First-principles data

BaYRh₄ (F4̄3m) | DFT (r2SCAN) | unscreened Drude plasma energy: 4.27 eV | lowest plasmon energy ħω_pl: 8.82 eV | plasmonic quality factor −ε_1/ε_2 at 633 nm: 0.63 | solar absorptance of an opaque sample: 36 % | visible transmittance T_vis at a film thickness of 10 nm: 29 % | average imaginary part of the interband relative permittivity (800–2500 nm): 50
Sc4GaN2S (P-6m2) | DFT (r2SCAN) | unscreened Drude plasma energy: 3.43 eV | minimum unscreened plasma energy over polarizations: 1.12 eV | lowest plasmon energy ħω_pl: 7.59 eV | solar absorptance of an opaque sample: 54 % | visible transmittance T_vis at a film thickness of 10 nm: 37 % | spectral width of the indefinite-permittivity range: 0.00 eV
PtCuZn (Imm2) | DFT (r2SCAN) | unscreened Drude plasma energy: 7.05 eV | minimum unscreened plasma energy over polarizations: 6.16 eV | lowest plasmon energy ħω_pl: 15.46 eV | plasmonic quality factor −ε_1/ε_2 at 633 nm: 0.38 | solar absorptance of an opaque sample: 33 % | visible transmittance T_vis at a film thickness of 10 nm: 28 %
NiCuBi (P4/nmm) | DFT (r2SCAN) | unscreened Drude plasma energy: 5.10 eV | minimum unscreened plasma energy over polarizations: 5.02 eV | lowest plasmon energy ħω_pl: 14.24 eV | plasmonic quality factor −ε_1/ε_2 at 633 nm: 0.02 | solar absorptance of an opaque sample: 40 % | visible transmittance T_vis at a film thickness of 10 nm: 23 %
LaPdZnSi₂ (I4̄m2) | DFT (r2SCAN) | unscreened Drude plasma energy: 4.29 eV | minimum unscreened plasma energy over polarizations: 3.95 eV | lowest plasmon energy ħω_pl: 15.10 eV | threshold photon energy ħω_ib for interband absorption: 0.51 eV | solar absorptance of an opaque sample: 47 % | visible transmittance T_vis at a film thickness of 10 nm: 26 %
Mg₃Pt₂Cu (Cmmm) | DFT (r2SCAN) | unscreened Drude plasma energy: 6.97 eV | minimum unscreened plasma energy over polarizations: 6.90 eV | lowest plasmon energy ħω_pl: 14.66 eV | plasmonic quality factor −ε_1/ε_2 at 633 nm: 1.2 | solar absorptance of an opaque sample: 22 % | visible transmittance T_vis at a film thickness of 10 nm: 31 %
EuHgSn (P6₃mc) | DFT (r2SCAN) | unscreened Drude plasma energy: 1.61 eV | minimum unscreened plasma energy over polarizations: 1.15 eV | lowest plasmon energy ħω_pl: 11.29 eV | solar absorptance of an opaque sample: 44 % | visible transmittance T_vis at a film thickness of 10 nm: 12 % | spectral width of the indefinite-permittivity range: 0.00 eV
SrEuMnO₄ (I4mm) | r²SCAN+U | unscreened Drude plasma energy: 2.54 eV | minimum unscreened plasma energy over polarizations: 0.25 eV | lowest plasmon energy ħω_pl: 12.06 eV | threshold photon energy ħω_ib for interband absorption: 0.73 eV | solar absorptance of an opaque sample: 76 % | visible transmittance T_vis at a film thickness of 10 nm: 87 %
LaMgPt₂ (R3̄m) | DFT (r2SCAN) | unscreened Drude plasma energy: 4.31 eV | minimum unscreened plasma energy over polarizations: 3.50 eV | lowest plasmon energy ħω_pl: 11.67 eV | plasmonic quality factor −ε_1/ε_2 at 633 nm: 0.03 | solar absorptance of an opaque sample: 43 % | visible transmittance T_vis at a film thickness of 10 nm: 29 %
SrLa₂Rh₄As₄ (Pmmm) | DFT (r2SCAN) | unscreened Drude plasma energy: 2.66 eV | minimum unscreened plasma energy over polarizations: 1.90 eV | lowest plasmon energy ħω_pl: 14.47 eV | solar absorptance of an opaque sample: 50 % | visible transmittance T_vis at a film thickness of 10 nm: 30 % | spectral width of the indefinite-permittivity range: 0.00 eV
YScMg₂Ag₄ (R3̄m) | DFT (r2SCAN) | unscreened Drude plasma energy: 5.00 eV | minimum unscreened plasma energy over polarizations: 4.85 eV | lowest plasmon energy ħω_pl: 11.31 eV | plasmonic quality factor −ε_1/ε_2 at 633 nm: 0.74 | solar absorptance of an opaque sample: 32 % | visible transmittance T_vis at a film thickness of 10 nm: 45 %
Co2Zn11 (I-43m) | DFT (r2SCAN) | unscreened Drude plasma energy: 3.56 eV | lowest plasmon energy ħω_pl: 13.28 eV | solar absorptance of an opaque sample: 40 % | visible transmittance T_vis at a film thickness of 10 nm: 13 % | average imaginary part of the interband relative permittivity (800–2500 nm): 32